DFT results

Formula & Space group & Case & Method & Remark & Result \\
\hline
Zn2PN3 & Cmc21 & at 300 K & r2SCAN meta-GGA & - & lattice thermal conductivity (a) 30 W/(m K); lattice thermal conductivity (b) 27 W/(m K); lattice thermal conductivity (c) 34 W/(m K) \\
hexagonal SrGaPO & P6$_{3}$mc & temp. 600 K & r2SCAN meta-GGA & - & lattice thermal conductivity 4.9 W/(m K); isotopically pure lattice thermal conductivity 5.0 W/(m K); lattice thermal conductivity in 100 nm grains 3.5 W/(m K); lattice thermal diffusivity 2.4 mm²/s; isochoric heat capacity 2.04 MJ/(m³ K); heat capacity weighted anharmonic linewidth percent of frequency 2.3 \\
tetragonal Y$_{2}$BiO$_{2}$ & I4/mmm & temp. 300 K & r2SCAN meta-GGA & metallic, and in good metals electrons carry most of the heat; the lattice part leaves out scattering by electrons, so may be too high & lattice thermal conductivity 4.1 W/(m K); isotopically pure lattice thermal conductivity 4.2 W/(m K); lattice thermal conductivity in 100 nm grains 3.7 W/(m K); lattice thermal diffusivity 2.4 mm²/s; isochoric heat capacity 1.75 MJ/(m³ K); heat capacity weighted anharmonic linewidth percent of frequency 2.6 \\
ZnInMoO4 & Imma & for T = 600 K & r2SCAN+U & - & lattice thermal conductivity (a) 10 W/(m K); lattice thermal conductivity (b) 8.8 W/(m K); lattice thermal conductivity (c) 10 W/(m K) \\
monoclinic Ba$_{2}$Ru$_{3}$O$_{10}$ & C2/m & temp. 600 K & r2SCAN meta-GGA & - & lattice thermal conductivity (a) 1.2 W/(m K); lattice thermal conductivity (b) 1.0 W/(m K); lattice thermal conductivity (c) 1.0 W/(m K) \\
Sr5P8 & C2/m & at 300 K & r2SCAN+rVV10 & - & lattice thermal conductivity (a) 2.8 W/(m K); lattice thermal conductivity (b) 2.8 W/(m K); lattice thermal conductivity (c) 2.9 W/(m K) \\
tetragonal BaSe$_{2}$S & P-42$_{1}$m & temp. 300 K & r2SCAN+rVV10 & - & lattice thermal conductivity 1.4 W/(m K); isotopically pure lattice thermal conductivity 1.4 W/(m K); lattice thermal conductivity in 100 nm grains 1.1 W/(m K); lattice thermal diffusivity 0.95 mm²/s; isochoric heat capacity 1.43 MJ/(m³ K); heat capacity weighted anharmonic linewidth percent of frequency 3.0 \\
tetragonal Cu$_{2}$MnHfS$_{4}$ & I-42m & temp. 300 K & r2SCAN meta-GGA & - & lattice thermal conductivity 3.2 W/(m K); isotopically pure lattice thermal conductivity 3.2 W/(m K); lattice thermal conductivity in 100 nm grains 1.9 W/(m K); lattice thermal diffusivity 1.7 mm²/s; isochoric heat capacity 1.87 MJ/(m³ K); heat capacity weighted anharmonic linewidth percent of frequency 2.3 \\
Mg3SeS2 & Cc & at 600 K & r2SCAN meta-GGA & - & lattice thermal conductivity (a) 6.5 W/(m K); lattice thermal conductivity (b) 5.6 W/(m K); lattice thermal conductivity (c) 6.6 W/(m K) \\
MnTa2S6 & C2/m & at 300 K & r2SCAN+rVV10 & - & lattice thermal conductivity (a) 2.7 W/(m K); lattice thermal conductivity (b) 29 W/(m K); lattice thermal conductivity (c) 11 W/(m K) \\
cubic MgCr$_{2}$Te$_{4}$ & Fd-3m & temp. 600 K & r2SCAN+rVV10 & - & lattice thermal conductivity 3.8 W/(m K); isotopically pure lattice thermal conductivity 3.9 W/(m K); lattice thermal conductivity in 100 nm grains 2.3 W/(m K); lattice thermal diffusivity 2.6 mm²/s; isochoric heat capacity 1.48 MJ/(m³ K); heat capacity weighted anharmonic linewidth percent of frequency 1.5 \\
BaTiTeO6 & P-31c & at 600 K & r2SCAN meta-GGA & - & lattice thermal conductivity (a) 2.9 W/(m K); lattice thermal conductivity (b) 2.9 W/(m K); lattice thermal conductivity (c) 1.7 W/(m K) \\
α-Bi$_{2}$Ti$_{4}$O$_{11}$ & - & temp. 300 K & r2SCAN meta-GGA & - & lattice thermal conductivity (a) 2.5 W/(m K); lattice thermal conductivity (b) 3.1 W/(m K); lattice thermal conductivity (c) 2.2 W/(m K) \\
rhombohedral Ca$_{2}$BiSbO$_{6}$ & R3 & temp. 600 K & r2SCAN meta-GGA & - & lattice thermal conductivity (a) 2.1 W/(m K); lattice thermal conductivity (b) 2.1 W/(m K); lattice thermal conductivity (c) 1.8 W/(m K) \\
La2NiMnO6 & P21/c & at 300 K & r2SCAN+U & - & lattice thermal conductivity (a) 4.5 W/(m K); lattice thermal conductivity (b) 4.0 W/(m K); lattice thermal conductivity (c) 3.9 W/(m K) \\
CsTbZnSe3 & Cmcm & at 300 K & r2SCAN+rVV10 & - & lattice thermal conductivity 1.5 W/(m K); isotopically pure lattice thermal conductivity 1.5 W/(m K); lattice thermal conductivity in 100 nm grains 1.2 W/(m K); lattice thermal diffusivity 1.1 mm²/s; isochoric heat capacity 1.35 MJ/(m³ K); heat capacity weighted anharmonic linewidth percent of frequency 1.9 \\